## InGaZnO4 (#10), pair made of an Al dopant on a Ga site and a F interstitial, Ga and Zn ordered in rows, charge +2, spin 3/2, about C1 symmetry, nucleus: In with 6 O at 2.13 to 2.27 Å, 3.31 Å from the atom with the most spin
HSE06 results
remark: the isotropic part lacks core polarization
isotropic ¹¹⁵In hyperfine coupling a: -5.99 MHz
axial ¹¹⁵In hyperfine coupling b (A∥ = a + 2b): -0.10 MHz

## bixbyite In2O3 (#206), Al dopant on an In site, charge +1, spin 1/2, on the In site with 6 O at a mean 2.19 Å, about C2 symmetry, nucleus: In with 6 O at 2.12 to 2.24 Å, 5.1 Å from the atom with the most spin, mean of 2 alike
DD-PBE0 on HSE06 geometries results
remark: the isotropic part lacks core polarization
isotropic ¹¹⁵In hyperfine coupling a: -8.08 MHz
axial ¹¹⁵In hyperfine coupling b (A∥ = a + 2b): 0.39 MHz

## zinc-blende InP (#216), P self-interstitial, charge +2, spin 1/2, about C3v symmetry, nucleus: In with 4 P at 2.54 to 2.63 Å, 3.42 Å from the atom with the most spin, mean of 3 alike
r²SCAN on HSE06 geometries results
remark: this charge is never the stable one; the isotropic part lacks core polarization; in a test radical the isotropic part was over 25% off the all-electron value
isotropic ¹¹⁵In hyperfine coupling a: 96.7 MHz
axial ¹¹⁵In hyperfine coupling b (A∥ = a + 2b): 6.51 MHz